anatase TiO2 with 1 Zn for Ti and 1 O vacancy in 16 formula units, lowest arrangement found, stress-free, space group Pm, the ideal anatase cell's axes a ≤ b, single domain at 0 K and fixed strain by r2SCAN+rVV10 with PBEsol's Born charges and ε∞ (remark: this method missed its lab check; the cell is polar, so this may be a frozen ferroelectric's response) → average static dielectric constant 43.6, static dielectric constant along a 50.9, total (electronic + ionic) dielectric constant along b 55.7, total (ionic + electronic) dielectric constant in the c direction 24.3
gas-phase reaction MnCp(CO)2(OH2) → MnCp(CO)2 + H2O by a collision-limit estimate on r2SCAN-D4//PBE0-D3(BJ) (remark: not checked against measurements; a ground state's spin is unsure) → log10 of the upper-bound first-order rate constant (s⁻¹) in the high-pressure limit at 200 °C 10.8, log10 of the upper-bound first-order rate constant (s⁻¹) in the high-pressure limit at 300 °C 12.1, log10 of the upper-bound first-order rate constant (s⁻¹) in the high-pressure limit at 400 °C 13.0